{"formula": "cubic diamond (C)", "case": "substitutional magnesium atom complexed with interstitial carbon, charge -1, spin 1/2, about Cs symmetry, nucleus: C with 4 C at 1.46 to 1.59 Å, 2.22 Å from the atom with the most spin, mean of 2 alike", "xc": "HSE06", "isotropic ¹³C hyperfine coupling constant [MHz]": 63.7, "¹³C anisotropic hyperfine parameter b (A∥ = a + 2b) [MHz]": 5.70, "atomic spin population (Voronoi partitioning) [electrons]": 0.042, "s-orbital spin population in the atom's PAW sphere [electrons]": 0.009, "p-orbital spin population in the atom's PAW sphere [electrons]": 0.026}
{"formula": "4H-SiC", "sg": "P63mc", "case": "Al on Si's site next to Al on Si's site, 4H polytype, charge 0, spin 1, on the quasi-cubic site of Si and the quasi-cubic site of Si, about Cs symmetry, nucleus: C with 2 Si at 1.83 to 1.84 Å and 2 Al at 1.98 to 1.99 Å, with the most spin", "xc": "DD-PBE0 on HSE06 geometries", "remark": "the ground state is unsure; probably depends on the cell's size", "isotropic ¹³C hyperfine coupling constant [MHz]": 9.19, "¹³C anisotropic hyperfine parameter b (A∥ = a + 2b) [MHz]": 11.8, "atomic spin population (Voronoi partitioning) [electrons]": 0.313}